Q: What does r2SCAN+rVV10 give for anatase TiO2 with 1 La for Ti and 1 Cl for O in 16 formula units (lowest arrangement found, stress-free) (remark: this method missed its lab check; the rutile cell can't hold a distortion that may lower it; these methods wrongly put other TiO2 phases below rutile)?
A: The energy relative to rutile is 46.0 meV per formula unit.